Q: What does WC give for Pb4GeSi7 (space group P3m1, No. 156) (pressurized to 2 GPa) (remark: doubtful: the cell's symmetry or starting geometry may have kept it from a lower structure)?
A: The electronic DOS in a window of about ±0.4 eV centered on the Fermi energy is 0.418 states/eV per atom.

Q: What does PBEsol give for Mg3Pb4S7 (space group R-3m, No. 166) (pressurized to 6 GPa)?
A: The electronic DOS in a window of about ±0.4 eV centered on the Fermi energy is 0.068 states/eV per atom.

Task: estimate the rVV10 result for C14H10N4S4 (space group C2/m, No. 12).
Answer: electronic DOS in a window of about ±0.4 eV centered on the Fermi energy 0.179 states/eV per atom

Q: What does LDA give for VPdPt (space group Fddd)?
A: The electronic DOS in a window of about ±0.4 eV centered on the Fermi energy is 0.794 states/eV per atom.

Q: What does PBEsol give for TiVWCo9 (space group R3m, No. 160) (-3.6% (11-20) biaxial strain, out-of-plane dimension fixed)?
A: The electronic DOS in a window of about ±0.4 eV centered on the Fermi energy is 0.986 states/eV per atom, the energy difference ΔE with respect to the unstrained lattice is 63.90 meV per atom and the average in-plane stress (tensile positive) is -28.65 GPa.

Q: What does optB86b-vdW give for ZrAuIn (space group P42/mmc)?
A: The electronic DOS in a window of about ±0.4 eV centered on the Fermi energy is 0.743 states/eV per atom.

Task: estimate the rev-vdW-DF2 result for Ge8SiC7 (space group P3m1) (at 0.5 GPa).
Answer: electronic DOS in a window of about ±0.4 eV centered on the Fermi energy 0.249 states/eV per atom

Q: What does vdW-DF-cx give for Cd3W2N6 (space group I4/mmm, No. 139)?
A: The electronic DOS in a window of about ±0.4 eV centered on the Fermi energy is 0.146 states/eV per atom.

Q: What does r2SCAN give for Co2NiIr2Al5 (space group P1) (Cm order)?
A: The electronic DOS in a window of about ±0.4 eV centered on the Fermi energy is 0.280 states/eV per atom, the spin polarization near the Fermi level is 34.82 % and the largest local spin magnetic moment μ_spin is 0.996 μB.

Q: What does HSE06 give for FeCo2Al3 (space group I4/mmm) (I4/mmm order with 56% unlike pairs)?
A: The electronic DOS in a window of about ±0.4 eV centered on the Fermi energy is 0.214 states/eV per atom.

Q: What does PBEsol give for Ba5YC6 (space group C2/m, No. 12) (pressurized to 2 GPa)?
A: The electronic DOS in a window of about ±0.4 eV centered on the Fermi energy is 1.104 states/eV per atom.

Q: What does PBEsol give for MnFeCo4Ga2 (space group R-3m, No. 166) (ordered, space group R-3m, 100% unlike pairs)?
A: The electronic DOS in a window of about ±0.4 eV centered on the Fermi energy is 0.541 states/eV per atom, the spin polarization near the Fermi level is 33.36 % and the largest local spin magnetic moment μ_spin is 2.755 μB.

Task: estimate the PBEsol result for Ni5Cu7 (space group P3m1, No. 156) ((0001) plane strained biaxially by -1.2%).
Answer: electronic DOS in a window of about ±0.4 eV centered on the Fermi energy 0.928 states/eV per atom, spin polarization near the Fermi level -32.13 %, largest local spin magnetic moment μ_spin 0.438 μB, energy difference ΔE with respect to the unstrained lattice 4.258 meV per atom and average in-plane stress (tensile positive) -5.037 GPa

Task: estimate the r2SCAN result for Ag2CuSnTe4 (space group Ama2).
Answer: electronic DOS in a window of about ±0.4 eV centered on the Fermi energy 0.463 states/eV per atom and ΔE vs. I-42m order -0.200 meV per atom

Task: estimate the rev-vdW-DF2 result for TiSn3S7Te (space group P3m1, No. 156).
Answer: electronic DOS in a window of about ±0.4 eV centered on the Fermi energy 0.337 states/eV per atom

Q: What does r2SCAN give for Ti2Rh2Co2ZnAl (space group P-4m2, No. 115) (ordered, space group P-4m2, 33% unlike pairs)?
A: The electronic DOS in a window of about ±0.4 eV centered on the Fermi energy is 0.525 states/eV per atom and the E_rel (reference: P-4m2 ordering, 100% unlike pairs) is 66.95 meV per atom.

Q: What does HSE06 give for Fe3Pt2PdNi6 (space group Pmm2, No. 25) (pressurized to 10 GPa)?
A: The electronic DOS in a window of about ±0.4 eV centered on the Fermi energy is 0.247 states/eV per atom, the spin polarization near the Fermi level is -21.72 % and the largest local spin magnetic moment μ_spin is 3.609 μB.

Q: What does BEEF-vdW give for Sc2Pd9Ga (space group P4/mmm, No. 123)?
A: The electronic DOS in a window of about ±0.4 eV centered on the Fermi energy is 0.669 states/eV per atom.

Task: estimate the HSE06 result for MoO2 (space group Pa-3).
Answer: electronic DOS in a window of about ±0.4 eV centered on the Fermi energy 0.132 states/eV per atom, spin polarization near the Fermi level 99.99 % and largest local spin magnetic moment μ_spin 1.931 μB

Task: estimate the r2SCAN result for Nb2WSi3C6 (space group P3m1) (-1% uniaxial strain along [1-100]).
Answer: electronic DOS in a window of about ±0.4 eV centered on the Fermi energy 0.269 states/eV per atom, energy difference ΔE with respect to the unstrained lattice 1.185 meV per atom and applied uniaxial stress (σ > 0 for tension) -3.167 GPa

Task: estimate the PBEsol result for La4Pb3 (space group R-3, No. 148).
Answer: electronic DOS in a window of about ±0.4 eV centered on the Fermi energy 0.910 states/eV per atom, Hill-averaged shear modulus GH 19.31 GPa, E_VRH 50.70 GPa, elastic constant C11 72.76 GPa, elastic constant C12 37.62 GPa and elastic constant C13 34.90 GPa

Task: estimate the r2SCAN result for W3FeCo4 (space group I4/mmm) (on the lattice of Cr3FeCo4).
Answer: electronic DOS in a window of about ±0.4 eV centered on the Fermi energy 0.808 states/eV per atom

Task: estimate the PBEsol result for Sn2SbTeSe3 (space group C2, No. 5).
Answer: electronic DOS in a window of about ±0.4 eV centered on the Fermi energy 0.329 states/eV per atom

Task: estimate the r2SCAN result for MnRu4Sn3 (space group I4/mmm, No. 139).
Answer: electronic DOS in a window of about ±0.4 eV centered on the Fermi energy 0.453 states/eV per atom, Hill-averaged shear modulus GH 96.65 GPa, E_VRH 248.8 GPa, max. Γ phonon freq. (computed cell) 242.4 1/cm, largest local spin magnetic moment μ_spin 3.989 μB and isotropic Poisson ratio (VRH) 0.287